- niobium nickel germanide NbNiGe (Pnma), (210) surface, Ge termination above Nb: DFT-r2SCAN WF 4.58 eV
- Y$_8$SiSe$_4$S$_3$(10$\bar{1}$1) surface (R$\bar{3}$m), 2 Y termination above SiSe$_2$S: DFT-r2SCAN WF 2.70 eV
- Ca-Au compound Ca$_3$Au$_4$ (R$\bar{3}$), (10$\bar{1}$1) surface, Au termination above Ca, Au and Ca: DFT-r2SCAN WF 3.38 eV
- GdAl2Si2 (P-3m1), (10-10) surface, ending in half a plane of Gd over AlSi: DFT-r2SCAN WF 3.10 eV
- ordered TiGe$_{0.125}$Si$_{0.875}$(01$\bar{1}$) surface (P$\bar{1}$), Ti termination above Si, Si, Ti and TiGe: DFT-r2SCAN WF 3.90 eV
- strontium gold aluminum silicide SrAu$_4$Al$_8$Si (P4mm), (001) surface, half a layer of Sr termination above Si: DFT-r2SCAN WF 2.33 eV
- La5Cu5O13 (P4/m), (110) surface, ending in half a plane of LaCuO over O: DFT-r2SCAN WF 4.21 eV
- Ho-Cu-Al compound HoCuAl (P$\bar{6}$2m), (10$\bar{1}$0) surface, Ho termination above Cu: DFT-r2SCAN WF 3.17 eV